## Ca<sub>4</sub>Zn<sub>3</sub>Cu<sub>3</sub>Al<sub>2</sub> in #6
r2SCAN results
remark: doubtful
E<sub>mix</sub> (ref. Ca<sub>2</sub>Zn<sub>3</sub>Al and Ca<sub>2</sub>Cu<sub>3</sub>Al, both P63/mmc): -0.596 meV atom⁻¹